DFT results

SevenNet-0+D3(BJ) (machine-learned potential) gives InGaSSe (R3m) an E_form of -0.6 eV per atom.